Calculated properties

crystal & space group & system & method & remark & ⁹¹Zr anisotropic hyperfine coupling constant b (A∥ = a + 2b) [MHz] \\
\hline
monoclinic zirconium oxide & P2$_{1}$/c & interstitial Zr (Zr$_{\mathrm{i}}$), charge +1, spin 1/2, about C1 symmetry, nucleus: Zr with 7 O at 2.06 to 2.33 Å and 1 Zr at 2.57 Å, 2.57 Å from the atom with the most spin & PBEsol on HSE06 geometries & hardly checked against measurements for such a metal; the orbital term is left out, and may be large; the isotropic part lacks core polarization & 2.56 \\